Calculated properties

With HSE06, we obtain for interstitial In near the a-SiO₂/a-InGaZnO₄ interface (model 2) (0.6 Å into the amorphous SiO2 from interface 1, bonded to 6 O at charge +3, bonded to 6 O at charge +1) (remark: one site in one model) a total spin moment in charge state +3 of 0.00 μ_B, a shortest interatomic distance from the In atom to a bonded neighbour, O, charge state +3 of 2.079 Å and an IAO charge of the In atom, charge state +3 of 1.28 e.

With HSE06, we obtain for a Si dangling bond (backed by three O) with added Br near the interface of SiO2 on Si(110) (4.3 Å into the amorphous SiO2 from interface 2) (remark: one site in one model) a total spin moment in charge state 0 of 0.00 μ_B, a shortest interatomic distance from the Br atom to a bonded neighbour, Si, charge state 0 of 2.156 Å and an IAO charge of the Br atom, charge state 0 of -0.20 e.

Calculations on an O vacancy with 2 N in place of 2 O beside it near the interface of monoclinic HfO2(001) on amorphous SiO2 (0.2 Å into the monoclinic HfO2 from interface 1) with HSE06 (remark: one site in one model; involves a charge at which two N have bonded as N2 or its anion; the defect moves or rebonds away from this site) yield a total spin moment in charge state +3 of 1 μ_B and a Hirshfeld spin population of the most spin-polarized atom, N, charge state +3 of 0.49 μ_B.